DFT results

MgSc2O4 (space group I4/mmm) was studied in GGA-PBEsol, where its calculated smallest direct gap equals 3.079 eV.